Simulation summary

We ran DFT-HSE06 on an Al interstitial defect in 2H-tungsten(IV) selenide (remark: a lower state may be missing; a charge may not be stable; this method missed its lab check) and found that its (+3/+2) charge transition level above the VBM is 0.02 eV and its (+3/+2) charge transition level below the CBM is 1.50 eV.
We ran DFT-r2SCAN on the C-S pair (C(Si)–S(O)) in alpha-quartz silicon(IV) oxide (charge 0, C1 symmetry, local vibrational mode: the highest of 3, in a phonon gap) and found that its fraction of the mode's kinetic energy localized on the defect's C atom is 0.39, its mode kinetic energy fraction on O at 1.39 Å from the defect C atom (higher value of 2 such neighbors) is 0.18, its fraction of the mode's kinetic energy on an O atom 1.39 Å from the defect's C (smaller fraction of 2 such atoms) is 0.15, its fraction of the mode's kinetic energy on a nearby O atom is 0.07 and its vibration angle of the defect's C atom with respect to the c-axis is 34 °.
We ran LAK on LaOs4As12 (space group Im-3) (r2SCAN structure) and found that its ρλ at constant λ is 32.8 ×10⁻¹⁶ Ω m².
We ran DD-PBE0 on HSE06 geometries on the O-P pair (O(N)–P(Si)) in beta-trisilicon tetranitride (charge -1, spin 1/2, on the N site with 3 Si at a mean 1.73 Å, about C1 symmetry, nucleus: P with 2 N at 1.74 to 1.76 Å, part of the defect and with the most spin) (remark: this charge is never the stable one) and found that its integrated spin magnetization in the atom's Voronoi volume is 0.577 electrons.
When gallium-doped wurtzite Al0.75Sc0.25N (8.33% of cation sites) ((0001) layer biaxially strained by +1%, one Al32Sc12Ga4N48 quasirandom cell, no configurational averaging) is calculated with r2SCAN+rVV10, the average Z*_Born(N) for directions perpendicular to c is -2.71 e and the mean Z*_33 of N (3 ∥ c) is -2.89 e.
When H migration by the interstitial mechanism in Ta2N (space group P-31m) (no tunneling, direction unspecified) is calculated with r2SCAN + harmonic transition-state theory (remark: not checked against measurements; reaching this path from the most stable site may cost more), the deuterium-to-hydrogen diffusivity ratio at 100 °C is 1.64, the deuterium-to-hydrogen diffusivity ratio at 400 °C is 1.01 and the deuterium-to-hydrogen diffusivity ratio at 800 °C is 0.83.
We ran HSE06//r2SCAN+rVV10 on the removal of one surface atom as SiF4(g) on Si(111) with one Cl on every top Si atom after Cl→F exchange of 7.8 per nm² (lateral cell area of 1.15 nm²) (remark: not checked against measurements; an upper bound) and found that its energy required for removal at the least strongly held site found, any ligands being taken from the surface is 4.84 eV.
When Ta at the Σ9 (114)[1-10] symmetric tilt grain boundary in bcc Mo (substituting for Mo, 4.75 solute atoms per nm²) is calculated with PBEsol + Landauer transport (remark: the same calculation in r2SCAN missed its lab check on pure metals' clean boundaries; may not be converged), the increase in resistance-area product over the clean boundary is -0.045 fΩ m², the AR is 0.794 fΩ m², the R̄ is 50.2 % and the specific Landauer conductance (per unit area) is 0.6318 ×10¹⁵ S/m².